With HSE06, we obtain for a copper substitutional (CuGe) in diamond-cubic Ge (at the measured lattice, charge -2, spin 1/2, about Cs symmetry, nucleus: Ge with 1 Cu at 2.30 Å and 3 Ge at 2.43 to 2.47 Å, 3.73 Å from the atom with the most spin, mean of 2 alike) (remark: probably depends on the cell's size; sensitive to the k-mesh; the isotropic part lacks core polarization) a ⁷³Ge hyperfine principal value A$_{1}$ (ordered by increasing magnitude) of -18.7 MHz, a ⁷³Ge principal hyperfine coupling constant of intermediate magnitude of -19.3 MHz and a principal ⁷³Ge HFCC of greatest magnitude of -26.1 MHz.
Calculations on Tc on Ge's site in rutile GeO2 (P42/mnm) (charge 0, spin 3/2, about D2h symmetry, nucleus: Ge with 6 O at 1.88 to 1.90 Å, 3.45 Å from the atom with the most spin, mean of 4 alike) with HSE06 (remark: the isotropic part lacks core polarization) yield a ⁷³Ge hyperfine principal value A$_{1}$ (ordered by increasing magnitude) of -1.91 MHz, a ⁷³Ge principal hyperfine coupling constant of intermediate magnitude of -1.91 MHz and a principal ⁷³Ge HFCC of greatest magnitude of -2.31 MHz.